Simulation summary

Pt$_{2}$AuAl (space group P4/mmm) by optB88-vdW => atomic volume 15.8 Å³/atom
Al$_{4}$HfTiO$_{10}$ (space group Amm2) by PBE0-1/3 (remark: without LO-TO splitting) => ω$_{max}$(Γ) 899 cm-1